DFT results

[PET-OMAD-S (machine-learned potential)] Sc2O2Te [P-3m1]: K_0 = 122 GPa
[DFT (PBEsol)] AuAg2In [Pmmm]: K_0 = 116 GPa
[DFT-LDA] ScInSb2Se6 [Pm]: K_0 = 38 GPa
[MACE-MPA-0 (machine-learned potential)] Zr4Cu [I4/mmm]: K_0 = 97 GPa